PET-MAD-S 1.6 (machine-learned potential) gives tetragonal zinc titanium nitride (space group I-42d) a G<sub>H</sub> of 59.34 GPa, a polycrystalline Young's modulus (Hill) of 159.0 GPa, an elastic stiffness constant C<sub>11</sub> of 204.5 GPa, an elastic stiffness constant C<sub>12</sub> of 137.6 GPa, an elastic stiffness constant C<sub>13</sub> of 144.4 GPa and an elastic stiffness constant C<sub>33</sub> of 233.2 GPa.
MACE-MPA-0 (machine-learned potential) gives Ag2InGaTeSe3 (space group P1) a G<sub>H</sub> of 13.37 GPa, a polycrystalline Young's modulus (Hill) of 36.14 GPa, a frequency of the highest optical mode at Γ in the computed cell of 206.3 cm^-1, an energy relative to the composition-weighted average of Ag<sub>2</sub>In<sub>2</sub>TeSe<sub>3</sub> and Ag<sub>2</sub>Ga<sub>2</sub>TeSe<sub>3</sub> in their C2 forms of -1.887 meV atom⁻¹, an isotropic Poisson ratio (VRH) of 0.351 and a polycrystalline P-wave velocity of 3.258 km/s.
PET-MAD-S 1.6 (machine-learned potential) gives ZnHg4SSe4 (space group Imm2) a G<sub>H</sub> of 16.61 GPa, a polycrystalline Young's modulus (Hill) of 44.93 GPa, an isotropic Poisson ratio (VRH) of 0.353, a polycrystalline P-wave velocity of 3.152 km/s, a polycrystalline shear wave velocity of 1.503 km/s and a Debye temperature (elastic) of 166.8 K.
PET-OMat-S (machine-learned potential) predicts that rhombohedral AlIn<sub>6</sub>Sb<sub>7</sub> (space group R3m) has a G<sub>H</sub> of 17.74 GPa, a polycrystalline Young's modulus (Hill) of 46.58 GPa, an elastic stiffness constant C<sub>11</sub> of 69.59 GPa, an elastic stiffness constant C<sub>12</sub> of 30.48 GPa, an elastic stiffness constant C<sub>13</sub> of 24.50 GPa and an elastic stiffness constant C<sub>33</sub> of 74.77 GPa.